First-principles data

Ga2Al3As4Sb [Imm2] by r2SCAN => energy of formation -0.48 eV per atom
monoclinic O1 P2 S2 [C2/m, no. 12] by MACE-MPA-0+D3(BJ) (machine-learned potential) => energy of formation -0.45 eV per atom
monoclinic As1 Cl3 Zn3 [Pm, no. 6] by revTPSS (remark: doubtful: it includes the strain energy of another functional's geometry) => energy of formation -0.71 eV per atom
rhombohedral Al4 As3 Ga1 P2 [R3m, no. 160] by PBEsol+D3 (remark: doubtful: it includes the strain energy of another functional's geometry) => energy of formation -0.46 eV per atom
tetragonal Nb-Cu compound Nb₅Cu₂ [I4/mmm, no. 139] by PET-OMat-S (machine-learned potential) => energy of formation 0.05 eV per atom
tetragonal Sc-Fe-Ag compound Sc₂FeAg [P4/mmm, no. 123] by r2SCAN (remark: doubtful: it includes the strain energy of another functional's geometry) => energy of formation -0.13 eV per atom
monoclinic hafnium arsenide (Hf₃As₄) [C2/m, no. 12] by r2SCAN => energy of formation -1.00 eV per atom
MgAu2SiSe4 [I-42m] by PBEsol => energy of formation -0.35 eV per atom
trigonal barium strontium iron selenide (Ba₃SrFe₂Se₉) [P3m1, no. 156] by WC (remark: not the ground state; doubtful: it includes the strain energy of another functional's geometry) => energy of formation -1.11 eV per atom
tetragonal potassium monoxide [P4₂/mnm, no. 136] by LDA => energy of formation -1.37 eV per atom [measured: K2O (cubic, Fm-3m): formation enthalpy -363 kJ/mol, or -1.25 eV/atom]
orthorhombic Pd-Ni-Co-In compound PdNi₂CoIn₂ [Cmmm, no. 65] by PBEsol => energy of formation 0.14 eV per atom
orthorhombic Co-Pt-Cu compound Co₄PtCu [Pmm2, no. 25] by r2SCAN => energy of formation -0.02 eV per atom
hexagonal Cl1 N1 Pd2 [P6̄m2, no. 187] by rev-vdW-DF2 => energy of formation 0.67 eV per atom
cubic lithium ytterbium rhodium antimonide (LiYbRhSb) [F4̄3m, no. 216] by PBEsol => energy of formation -0.69 eV per atom
monoclinic yttrium scandium thallium selenide (YScTl₂Se₄) [P2/m, no. 10] by vdW-DF-cx => energy of formation -1.43 eV per atom
trigonal barium rhodium bismuth oxide (BaRhBiO₆) [P3̄1c, no. 163] by vdW-DF-C09 (remark: doubtful: it includes the strain energy of another functional's geometry) => energy of formation -1.42 eV per atom
MgSn5O6 [P4mm] by LDA (remark: doubtful: it includes the strain energy of another functional's geometry) => energy of formation -1.53 eV per atom
cubic Bi1 Na1 O6 Sr1 Ti1 [F4̄3m, no. 216] by r2SCAN => energy of formation -2.31 eV per atom
monoclinic tantalum telluride (Ta₆Te) [C2/c, no. 15] by SevenNet-l3i5 (machine-learned potential) => energy of formation 0.00 eV per atom
monoclinic platinum palladium nickel germanide (PtPd₂NiGe₄) [Pm, no. 6] by MS2 (remark: doubtful: it includes the strain energy of another functional's geometry) => energy of formation -0.48 eV per atom
IrCu5 [P4/mmm] by BLYP (remark: doubtful: it includes the strain energy of another functional's geometry) => energy of formation 0.13 eV per atom
monoclinic Cl1 Co1 Se1 [C2/m, no. 12] by RPA@r2SCAN => energy of formation -0.56 eV per atom
orthorhombic Hf-Co-Al compound Hf₂CoAl₃ [Cmmm, no. 65] by MACE-MPA-0 (machine-learned potential) => energy of formation -0.32 eV per atom
Ni2AgCuIn2 [P3m1] by r2SCAN (remark: doubtful: it includes the strain energy of another functional's geometry) => energy of formation 0.03 eV per atom
orthorhombic F2 Te1 Th1 [Pmmn, no. 59] by r2SCAN => energy of formation -3.32 eV per atom
orthorhombic Fe-Pt-Pd compound Fe₃PtPd₄ [Pmmm, no. 47] by PET-OMat-S (machine-learned potential) => energy of formation -0.09 eV per atom
antiperovskite tetramanganese nitride [Pm3̄m, no. 221] by r2SCAN => energy of formation -0.20 eV per atom [measured: formation enthalpy -128.53 kJ/mol, or -0.26643 eV/atom (298 K)]
trigonal As2 Ni1 O9 Sr3 [P3̄m1, no. 164] by PBEsol => energy of formation -2.00 eV per atom
Pt5CuP [P4/mmm] by LDA => energy of formation -0.23 eV per atom
Ti2NbCo3 [Amm2] by PET-OMat-S (machine-learned potential) => energy of formation 0.06 eV per atom
SnGeSeTe [R3m] by optB86b-vdW (remark: doubtful: it includes the strain energy of another functional's geometry) => energy of formation -0.26 eV per atom
rhombohedral chromium selenide (Cr₃Se₄) [R3̄, no. 148] by r2SCAN => energy of formation -0.39 eV per atom